Calculated properties

[r2SCAN] EuCdPb (P63mc), (11-20) surface, 7.5 Å film (remark: doubtful: it includes the strain energy of another functional's geometry): surface energy per unit area = 0.7 J/m²
[r2SCAN] La3Pt2 (R-3), neutral La vacancy (5-fold site), 30-atom cell, La-rich (remark: doubtful: a label or description may not fit the structure that was computed): formation energy = 0.7 eV
[PBEsol] PrAlO3 (R-3c), (11-20) surface, 5.3 Å film: mean nearest-neighbor separation = 1.930 Å, extent of the slab's atomic coordinates along the surface normal = 4.561 Å, shortest nearest-neighbor distance = 1.819 Å
[r2SCAN] Co2Ni3Cu2 (I4mm), neutral Ni antisite on the Cu site (next to 8 Cu and 4 Ni), 35-atom cell: electronic DOS in a window of about ±0.4 eV centered on the Fermi energy = 0.826 states/eV per atom, DOS spin polarization near E_F = -63.86 %, total magnetization of the cell = 28.8 μ_B, largest atomic spin magnetic moment = 1.983 μ_B